{"compound": "zinc-blende cadmium telluride", "system": "scandium at the cadmium position, best-case growth conditions for incorporation, μ_Sc = -2.06 eV and μ_Cd = 0 eV with the elemental standard states as zero", "method": "r2SCAN+rVV10 with HSE06 band edges + a hydrogenic model with r2SCAN's band mass", "remark": "not checked against measurements", "defect formation energy ΔHD,q (q = 0, EF = EV) [eV]": 1.31}
{"compound": "α-arsenic tritelluride", "system": "silicon at an interstitial site, dopant-favourable growth limit, μ_Si − μ_Si(elemental) = -0.28 eV", "method": "r2SCAN+rVV10 with HSE06 band edges", "remark": "a lower state may be missing; the guest may have taken a host atom's site; not checked against measurements", "defect formation energy ΔHD,q (q = +2, EF = EV) [eV]": 0.13, "formation energy with the Fermi level at midgap [eV]": 0.90}
{"compound": "zinc-blende gallium antimonide", "system": "lithium at an interstitial site, dopant-favourable growth limit, μ_Li − μ_Li(elemental) = -0.85 eV", "method": "r2SCAN+rVV10 with HSE06 band edges + a hydrogenic model with r2SCAN's band mass", "remark": "an unsure finite-size correction; a lower state may be missing; not checked against measurements", "defect formation energy ΔHD,q (q = 0, EF = EV) [eV]": 0.87}
{"compound": "cristobalite-like germanium diselenide", "space_group": "I-42d", "system": "nitrogen at an interstitial site, dopant-favourable growth limit, μ_N − μ_N(elemental) = -1.03 eV", "method": "r2SCAN+rVV10 with HSE06 band edges", "remark": "a lower state may be missing; not checked against measurements", "defect formation energy ΔHD,q (q = +2, EF = EV) [eV]": 2.60, "defect formation energy ΔHD,q (q = +1, EF = EV) [eV]": 2.44, "defect formation energy ΔHD,q (q = 0, EF = EV) [eV]": 3.28, "defect formation energy ΔHD,q (q = -1, EF = EV) [eV]": 4.62, "formation energy with the Fermi level at midgap [eV]": 3.28}
{"compound": "2H-molybdenum ditelluride", "system": "silver at an interstitial site, dopant-favourable growth limit, μ_Ag − μ_Ag(elemental) = 0 eV", "method": "r2SCAN+rVV10 with HSE06 band edges", "remark": "a lower state may be missing; not checked against measurements", "defect formation energy ΔHD,q (q = +1, EF = EV) [eV]": 0.75, "defect formation energy ΔHD,q (q = 0, EF = EV) [eV]": 1.88, "formation energy with the Fermi level at midgap [eV]": 1.35}
{"compound": "luzonite Ga0.75Al0.25As", "space_group": "P-43m", "system": "silicon at an interstitial site, atomically ordered alloy, growth limit most favourable to defect formation, silicon chemical potential of 0 eV measured from the element", "method": "r2SCAN with HSE06 band edges", "remark": "a lower state may be missing; the guest may have taken a host atom's site; an unsure finite-size correction; not checked against measurements", "defect formation energy ΔHD,q (q = +4, EF = EV) [eV]": 2.30}
{"compound": "BiSbTe3", "space_group": "P2/m", "system": "Cu on Bi's site, an ordered alloy, in the growth that favours it most, with chemical potentials relative to the elements of -0.14 eV for Cu and -0.67 eV for Bi", "method": "r2SCAN+rVV10 with HSE06 band edges + a hydrogenic model with r2SCAN's band mass", "remark": "an unsure finite-size correction; not checked against measurements", "defect formation energy ΔHD,q (q = 0, EF = EV) [eV]": 0.78, "defect formation energy ΔHD,q (q = -1, EF = EV) [eV]": 0.79}
{"compound": "InAl3As4", "space_group": "P-43m", "system": "interstitial Mg, an ordered alloy, in the growth that favours it most, with chemical potentials relative to the elements of -0.8 eV for Mg", "method": "r2SCAN with HSE06 band edges", "remark": "a lower state may be missing; the guest may have taken a host atom's site; not checked against measurements", "defect formation energy ΔHD,q (q = 0, EF = EV) [eV]": 3.12}
{"compound": "cuprite copper(I) oxide", "system": "iridium at the copper position, best-case growth conditions for incorporation, μ_Ir = 0 eV and μ_Cu = 0 eV with the elemental standard states as zero", "method": "r2SCAN with HSE06 band edges", "remark": "not checked against measurements", "defect formation energy ΔHD,q (q = +1, EF = EV) [eV]": 1.30, "defect formation energy ΔHD,q (q = 0, EF = EV) [eV]": 2.19, "defect formation energy ΔHD,q (q = -1, EF = EV) [eV]": 3.84, "defect formation energy ΔHD,q (q = -2, EF = EV) [eV]": 5.75, "formation energy with the Fermi level at midgap [eV]": 2.19}
{"compound": "triclinic ordered GeSe0.25S0.75", "space_group": "P-1", "system": "silicon at the sulfur position, chemically ordered alloy, 2i position bonded to 3 germanium atoms at 2.44 Å on average, referenced to the pure elemental phases", "method": "HSE", "remark": "not checked against measurements", "defect formation energy ΔHD,q (q = -2, EF = EV) [eV]": 4.01}
{"compound": "zinc-blende gallium phosphide", "system": "scandium at the gallium position, best-case growth conditions for incorporation, μ_Sc = -3.39 eV and μ_Ga = -1.05 eV with the elemental standard states as zero", "method": "r2SCAN with HSE06 band edges", "remark": "not checked against measurements", "defect formation energy ΔHD,q (q = 0, EF = EV) [eV]": 1.79, "defect formation energy ΔHD,q (q = -1, EF = EV) [eV]": 4.09, "formation energy with the Fermi level at midgap [eV]": 1.79}
{"compound": "GaAl3P4", "space_group": "P-43m", "system": "interstitial As, an ordered alloy, in the growth that favours it most, with chemical potentials relative to the elements of 0 eV for As", "method": "r2SCAN with HSE06 band edges", "remark": "a lower state may be missing; the guest may have taken a host atom's site; an unsure finite-size correction; not checked against measurements", "defect formation energy ΔHD,q (q = +4, EF = EV) [eV]": 2.26}
{"compound": "rock-salt PbSe", "space_group": "Fm-3m", "system": "interstitial Zn, in the growth that favours it most, with chemical potentials relative to the elements of -0.32 eV for Zn", "method": "r2SCAN+rVV10 with HSE06 band edges + a hydrogenic model with r2SCAN's band mass", "remark": "a lower state may be missing; not checked against measurements", "defect formation energy ΔHD,q (q = +1, EF = EV) [eV]": 0.85, "defect formation energy ΔHD,q (q = 0, EF = EV) [eV]": 1.57}
{"compound": "cubic ordered Ga0.75Al0.25P", "space_group": "P-43m", "system": "iridium at the aluminum position, ordered alloy, under the most favorable growth conditions for the defect, Δμ_Ir = -1.21 eV and Δμ_Al = -0.86 eV relative to the elemental phases", "method": "r2SCAN with HSE06 band edges", "remark": "an unsure finite-size correction; not checked against measurements", "defect formation energy ΔHD,q (q = -4, EF = EV) [eV]": 11.38}
{"compound": "orthorhombic silicon carbodiimide nitride", "space_group": "Aea2", "system": "copper at the silicon position, μ_Cu − μ_Cu(elemental) = 0 eV, μ_Si − μ_Si(elemental) = -2.98 eV", "method": "r2SCAN with HSE06 band edges", "remark": "the host itself is unstable; the chemical potentials are unsure; not checked against measurements", "defect formation energy ΔHD,q (q = +2, EF = EV) [eV]": 3.03, "defect formation energy ΔHD,q (q = +1, EF = EV) [eV]": 3.78, "defect formation energy ΔHD,q (q = 0, EF = EV) [eV]": 4.84, "defect formation energy ΔHD,q (q = -1, EF = EV) [eV]": 6.17, "defect formation energy ΔHD,q (q = -2, EF = EV) [eV]": 8.81, "formation energy with the Fermi level at midgap [eV]": 3.04}
{"compound": "cubic ordered Mg0.25Zn0.75Se", "space_group": "P-43m", "system": "sodium at the zinc position, ordered alloy, under the most favorable growth conditions for the defect, Δμ_Na = -1.96 eV and Δμ_Zn = -1.66 eV relative to the elemental phases", "method": "r2SCAN with HSE06 band edges + a polaron self-interaction correction", "remark": "not checked against measurements", "defect formation energy ΔHD,q (q = 0, EF = EV) [eV]": 1.36}
{"compound": "zinc-blende ZnSe", "space_group": "F-43m", "system": "interstitial Ag, in the growth that favours it most, with chemical potentials relative to the elements of 0 eV for Ag", "method": "r2SCAN with HSE06 band edges + a hydrogenic model with r2SCAN's band mass", "remark": "a lower state may be missing; not checked against measurements", "defect formation energy ΔHD,q (q = 0, EF = EV) [eV]": 2.78}
{"compound": "cubic ordered Mg0.75Cd0.25Te", "space_group": "P-43m", "system": "tungsten at the cadmium position, ordered alloy, under the most favorable growth conditions for the defect, Δμ_W = 0 eV and Δμ_Cd = -0.86 eV relative to the elemental phases", "method": "r2SCAN+rVV10 with HSE06 band edges", "remark": "an unsure finite-size correction; not checked against measurements", "defect formation energy ΔHD,q (q = +3, EF = EV) [eV]": 1.77}
{"compound": "ferroelectric LiNbO3", "space_group": "R3c", "system": "B on Nb's site, in the growth that favours it most, with chemical potentials relative to the elements of -4.92 eV for B and -7.57 eV for Nb", "method": "r2SCAN with HSE06 band edges", "remark": "not checked against measurements", "defect formation energy ΔHD,q (q = +4, EF = EV) [eV]": -2.69, "defect formation energy ΔHD,q (q = +3, EF = EV) [eV]": -2.09, "defect formation energy ΔHD,q (q = +2, EF = EV) [eV]": 0.29, "defect formation energy ΔHD,q (q = +1, EF = EV) [eV]": 1.93, "defect formation energy ΔHD,q (q = 0, EF = EV) [eV]": 4.43, "defect formation energy ΔHD,q (q = -2, EF = EV) [eV]": 7.44}
{"compound": "rhombohedral Sb2Te3", "space_group": "R-3m", "system": "interstitial K, in the growth that favours it most, with chemical potentials relative to the elements of -2 eV for K", "method": "r2SCAN+rVV10 with HSE06 band edges", "remark": "an unsure finite-size correction; a lower state may be missing; not converged with the cell's size; not checked against measurements", "defect formation energy ΔHD,q (q = +1, EF = EV) [eV]": 1.32, "formation energy with the Fermi level at midgap [eV]": 1.53}
{"compound": "MgZnO2", "space_group": "Pmc21", "system": "In on Zn's site, an ordered alloy, in the growth that favours it most, with chemical potentials relative to the elements of 0 eV for In and -0.19 eV for Zn", "method": "r2SCAN with HSE06 band edges", "remark": "the host itself is unstable; the chemical potentials are unsure; not checked against measurements", "defect formation energy ΔHD,q (q = +1, EF = EV) [eV]": -2.49, "defect formation energy ΔHD,q (q = -1, EF = EV) [eV]": 5.75, "formation energy with the Fermi level at midgap [eV]": -0.56}
{"compound": "In4AsP3", "space_group": "P-43m", "system": "interstitial K, an ordered alloy, in the growth that favours it most, with chemical potentials relative to the elements of -0.99 eV for K", "method": "r2SCAN+rVV10 with HSE06 band edges", "remark": "a lower state may be missing; not checked against measurements", "defect formation energy ΔHD,q (q = +1, EF = EV) [eV]": 1.47, "formation energy with the Fermi level at midgap [eV]": 2.05}
{"compound": "tetragonal perovskite PTO", "system": "cobalt at an interstitial site, atoms exchanged with reservoirs of the pure elements", "method": "HSE", "remark": "a lower state may be missing; a hybrid suits this metal reservoir poorly; not checked against measurements", "defect formation energy ΔHD,q (q = -1, EF = EV) [eV]": 5.43}
{"compound": "Ga7AlAs8", "space_group": "F-43m", "system": "Be on Al's site, an ordered alloy, in the growth that favours it most, with chemical potentials relative to the elements of -0.1 eV for Be and -0.94 eV for Al", "method": "r2SCAN with HSE06 band edges", "remark": "not checked against measurements", "defect formation energy ΔHD,q (q = -1, EF = EV) [eV]": 0.52, "formation energy with the Fermi level at midgap [eV]": -0.22}